Crystal; Symmetry; Method; Result
delta-RbPbI3; -; r2SCAN+rVV10; "Rb 4p PDOS per atom integrated over occupied states 6.0; Rb 4p-band center vs. VBM (occupied states) -10.23 eV; Pb 6s PDOS per atom integrated over occupied states 2.0; Pb 6s-band center vs. VBM (occupied states) -6.87 eV; Pb 6p PDOS per atom integrated over occupied states 1.6; I 5p PDOS per atom integrated over occupied states 5.4"
Sc7SbS5; Cmcm; r2SCAN; "Sc 3d PDOS per atom integrated over occupied states 2.0; occupied Sc 3d band centre relative to E_F -2.85 eV; Sb 5s PDOS per atom integrated over occupied states 1.5; occupied Sb 5s band centre relative to E_F -10.14 eV; Sb 5p PDOS per atom integrated over occupied states 4.0; occupied Sb 5p band centre relative to E_F -3.32 eV"
Co5Zn2SiB2; P4/mbm; r2SCAN; "Co 3d PDOS per atom integrated over occupied states 8.0; occupied Co 3d band centre relative to E_F -2.11 eV; Zn 3d PDOS per atom integrated over occupied states 10; occupied Zn 3d band centre relative to E_F -7.48 eV; Si 3p PDOS per atom integrated over occupied states 3.1; occupied Si 3p band centre relative to E_F -4.98 eV"
BaEuCd4; P6/mmm; r2SCAN; "Cd 4d PDOS per atom integrated over occupied states 10; occupied Cd 4d band centre relative to E_F -8.99 eV"
ordered Ag3In0.2Ga0.8; P4/mmm; r2SCAN; "Ga 4s PDOS per atom integrated over occupied states 1.5; occupied Ga 4s band centre relative to E_F -6.36 eV; Ga 4p PDOS per atom integrated over occupied states 2.5; occupied Ga 4p band centre relative to E_F -3.35 eV"
SrCaZnIn; F-43m; r2SCAN; "Zn 3d PDOS per atom integrated over occupied states 10; occupied Zn 3d band centre relative to E_F -7.12 eV; In 5s PDOS per atom integrated over occupied states 1.6; occupied In 5s band centre relative to E_F -5.15 eV; In 5p PDOS per atom integrated over occupied states 3.5; occupied In 5p band centre relative to E_F -1.04 eV"
Ta2GeB; P6_3/mmc; r2SCAN; "Ta 5d PDOS per atom integrated over occupied states 4.0; occupied Ta 5d band centre relative to E_F -3.08 eV; Ge 4s PDOS per atom integrated over occupied states 1.4; occupied Ge 4s band centre relative to E_F -9.02 eV; Ge 4p PDOS per atom integrated over occupied states 2.8; occupied Ge 4p band centre relative to E_F -3.29 eV"
Ac4SbBr5; C2/m; r2SCAN+rVV10; "Sb 5p PDOS per atom integrated over occupied states 3.5; occupied Sb 5p band centre relative to E_F -3.04 eV; Br 4p PDOS per atom integrated over occupied states 5.2; occupied Br 4p band centre relative to E_F -5.49 eV"
Mg2Pd5; C2/c; r2SCAN; "Pd 4d PDOS per atom integrated over occupied states 9.5; occupied Pd 4d band centre relative to E_F -2.56 eV"
Ba2Co3F10; C2/m; r2SCAN+U; "Ba 5p PDOS per atom integrated over occupied states 6.0; Ba 5p-band center vs. VBM (occupied states) -10.86 eV; Co 3d PDOS per atom integrated over occupied states 7.1; Co 3d-band center vs. VBM (occupied states) -2.22 eV; F 2p PDOS per atom integrated over occupied states 5.8; F 2p-band center vs. VBM (occupied states) -3.85 eV"
Zr3InC2 MAX phase; -; r2SCAN; "Zr 4d PDOS per atom integrated over occupied states 2.8; In 5s PDOS per atom integrated over occupied states 1.2; occupied In 5s band centre relative to E_F -5.15 eV; In 5p PDOS per atom integrated over occupied states 2.2; occupied In 5p band centre relative to E_F -2.14 eV; C 2p PDOS per atom integrated over occupied states 3.3"
AgCu(SeO4)2; P-1; r2SCAN+U; "Ag 4d PDOS per atom integrated over occupied states 9.4; Ag 4d-band center vs. VBM (occupied states) -2.83 eV; Cu 3d PDOS per atom integrated over occupied states 9.2; Cu 3d-band center vs. VBM (occupied states) -3.58 eV; Se 4p PDOS per atom integrated over occupied states 1.4; Se 4p-band center vs. VBM (occupied states) -6.24 eV"
CaPd2GaGe; P4/nmm; r2SCAN; "Pd 4d PDOS per atom integrated over occupied states 9.3; occupied Pd 4d band centre relative to E_F -3.63 eV; Ga 4s PDOS per atom integrated over occupied states 1.2; occupied Ga 4s band centre relative to E_F -6.50 eV; Ga 4p PDOS per atom integrated over occupied states 2.3; occupied Ga 4p band centre relative to E_F -3.06 eV"
C15H19NO5; P-1; r2SCAN+rVV10; "C 2p PDOS per atom integrated over occupied states 2.8; C 2p-band center vs. VBM (occupied states) -4.11 eV; H 1s PDOS per atom integrated over occupied states 0.7; H 1s-band center vs. VBM (occupied states) -4.40 eV; O 2p PDOS per atom integrated over occupied states 4.5; O 2p-band center vs. VBM (occupied states) -3.32 eV"
SrSnSe2F; P4/nmm; r2SCAN; "Sn 5s PDOS per atom integrated over occupied states 1.6; occupied Sn 5s band centre relative to E_F -6.66 eV; Sn 5p PDOS per atom integrated over occupied states 1.5; occupied Sn 5p band centre relative to E_F -3.10 eV; Se 4p PDOS per atom integrated over occupied states 4.7; occupied Se 4p band centre relative to E_F -2.16 eV"
Tm2Au2In; P4/mbm; r2SCAN; "Tm 5d PDOS per atom integrated over occupied states 2.2; occupied Tm 5d band centre relative to E_F -2.82 eV; Au 5d PDOS per atom integrated over occupied states 9.5; occupied Au 5d band centre relative to E_F -5.33 eV; In 5s PDOS per atom integrated over occupied states 1.2; occupied In 5s band centre relative to E_F -5.68 eV"